With PBEsol on HSE06 geometries, we obtain for Fe_i in α-aluminium oxide (charge 0, spin 1, about S6 symmetry, nucleus: Al with 6 O at 1.87 to 2.05 Å and 1 Fe at 2.13 Å, 2.13 Å from the atom with the most spin, mean of 2 alike) an e²qQ/h of ²⁷Al of -10.7 MHz and a site spin magnetisation (Voronoi-cell integration) of -0.022 electrons.